SiO2(101) (α-cristobalite, 4.9 single silanols/nm²), band of the torsion of OH bonded to Si (one mode per cell) at the reacting site after the step O-MoCl4* + SiH4 → O-MoHCl3* + SiH3Cl (earlier: MoCl5 binds at O-H and loses Cl as HCl), 1.6 nm² cell by r²SCAN+rVV10 (remark: not checked against measurements; noisy force constants; the product may have lower forms) → IR intensity per cell with the field normal to the surface 1.7 km/mol